{"compound": "cobalt substituted for nickel at the (111) twin boundary in MnP-structured NiSi", "system": "areal solute density 1/1.14 nm⁻²", "method": "DFT-r2SCAN", "remark": "not checked against measurements", "segregation energy from a substitutional site in bulk NiSi (negative if bound) (most stable site) [eV]": 0.05}
{"compound": "Al substituted for Ni at the Ta-terminated WC-type TaN(0001) // Pnma NiSi(010) coincidence interface", "system": "1.42 nm² of interface per solute atom, surface cell ratio 5:19, relative rotation 7.4°, residual TaN strain 3.5% / -3%", "method": "DFT-PBEsol", "remark": "not checked against measurements; an idealized interface, with no sites tried inside the TaN", "segregation energy from a substitutional site in bulk NiSi (negative if bound) (most stable site) [eV]": -1.83}